When rhombohedral Ag3TiF7 in R3m is calculated with r2SCAN meta-GGA (remark: without LO-TO splitting), the top zone-centre optical mode is 548 cm^-1.
We ran r2SCAN meta-GGA on NaSb3F10 in P63 and found that its electronic part of the relative permittivity (εel) is 2.53, its ionic contribution to the dielectric constant is 8.55, its refractive index (RI) is 1.59, its optical birefringence is 0.096, its below-bandgap Fresnel reflectance is 0.052 and its electronic polarizability αe is 18.0 Å³ per formula unit.
We ran r2SCAN meta-GGA on D022 NbAl3 in I4/mmm and found that its percent expansion of the a axis for 1% volume expansion is 0.33 and its per cent change in c-axis length for a unit-cell volume change of 1 per cent is 0.35.
When monoclinic Hf2TeS6 in C2/m (T = 300 K) is calculated with r2SCAN+rVV10, the frequency below which phonons contribute 50% of κL is 33 cm^-1 and the frequency below which phonons contribute 90% of κL is 111 cm^-1.
When electrons in orthorhombic CuAsS2 in Pnma is calculated with HSE06 with spin–orbit coupling, the Seebeck coefficient α for a doping density of 1e+18/cm³ at 600 K is -655 μV K⁻¹, the Seebeck coefficient α for a doping density of 1e+19/cm³ at 600 K is -456 μV K⁻¹, the Seebeck coefficient α for a doping density of 1e+20/cm³ at 600 K is -258 μV K⁻¹ and the Seebeck coefficient α for a doping density of 1e+21/cm³ at 600 K is -60 μV K⁻¹.
We ran r2SCAN+U and HSE06 on cubic Ni(NO3)2 in Pa-3 and found that its static dielectric constant ε0 is 4.8.
We ran r2SCAN meta-GGA on tetragonal Ba3In2O6 in I4/mmm and found that its formation energy is -2.41 eV/atom.
We ran HSE06 with spin–orbit coupling on holes in tetragonal CuAl3As2Se2 in P-4m2 and found that its Seebeck coefficient α for a doping density of 1e+18/cm³ at room temperature is 510 μV K⁻¹, its Seebeck coefficient α for a doping density of 1e+19/cm³ at room temperature is 321 μV K⁻¹, its Seebeck coefficient α for a doping density of 1e+20/cm³ at room temperature is 165 μV K⁻¹ and its Seebeck coefficient α for a doping density of 1e+21/cm³ at room temperature is 60 μV K⁻¹.
We ran r2SCAN meta-GGA on monoclinic CdZn2O3 in Cc and found that its centre of the most intense infrared absorption band is 370 cm^-1, its highest infrared intensity among the vibrational modes is 1051 km/mol, its IR intensity summed over all modes is 3247 km/mol and its highest polar LO phonon frequency is 543 cm^-1.
We ran r2SCAN meta-GGA on B2 ScIr in Pm-3m and found that its resistivity temperature coefficient α at room temperature is 0.37 % per K, its electrical resistivity at 77 K is 0.50 μΩ cm, its resistivity of a 8 nm nanowire along the most favorable of the three axes at room temperature is 31 μΩ cm, its 300 K current-weighted mean free path of conduction electrons is 110 nm, its Drude scattering time τ at room temperature is 120 fs and its electron thermal conductivity ke at room temperature (WF law) is 230 W/(m K).
When YRhSn in P-62m is calculated with PBEsol with spin–orbit coupling, the resistivity temperature coefficient α at room temperature is 0.34 % per K, the electrical resistivity at 77 K is 14 μΩ cm, the resistivity of a 8 nm nanowire along the most favorable of the three axes at room temperature is 58 μΩ cm, the 300 K current-weighted mean free path of conduction electrons is 4.5 nm, the Drude scattering time τ at room temperature is 7.6 fs and the electron thermal conductivity ke at room temperature (WF law) is 11 W/(m K).
We ran HSE06 with spin–orbit coupling on electrons in Ba2Bi2O2S3 in C2/m and found that its Seebeck coefficient α for a doping density of 1e+18/cm³ at 600 K is -653 μV K⁻¹, its Seebeck coefficient α for a doping density of 1e+19/cm³ at 600 K is -454 μV K⁻¹, its Seebeck coefficient α for a doping density of 1e+20/cm³ at 600 K is -257 μV K⁻¹ and its Seebeck coefficient α for a doping density of 1e+21/cm³ at 600 K is -56 μV K⁻¹.